{"compound": "AlB5N6", "space_group": "R3", "system": "neutral B vacancy (site 1 of 3), 48-atom cell", "method": "mBJ", "net spin moment of the cell [μB]": 3, "largest spin moment on one atom [μB]": 0.524}
{"compound": "lanthanum yttrium oxide LaYO3", "space_group": "P-3m1", "system": "Ba dopant on a La site (BaLa), 1/6 substitution", "method": "DFT-LDA", "net spin moment of the cell [μB]": 1, "largest spin moment on one atom [μB]": 0.156}
{"compound": "Al4PAs3", "space_group": "Amm2", "system": "neutral Al vacancy (next to 4 As), 64-atom cell", "method": "DFT (PBE)", "remark": "doubtful: the moment doesn't fit the electron count, so bands are partly filled on this k-mesh", "net spin moment of the cell [μB]": 0.531, "largest spin moment on one atom [μB]": 0.046}
{"compound": "magnesium oxide MgO", "space_group": "I4/mmm", "system": "N dopant on an O site (NO), biaxial ε∥ = +0.8% on (001), doping level 1/27", "method": "DFT (PBE)", "net spin moment of the cell [μB]": 1, "largest spin moment on one atom [μB]": 0.534}